{"formula": "Ca5Ge3O11(010) surface", "sg": "P-1", "xc": "r2SCAN", "surface energy per unit area [J/m²]": 0.8}
{"formula": "N2PbY3", "sg": "P63/mmc", "xc": "r2SCAN", "atomic volume [Å³/atom]": 19}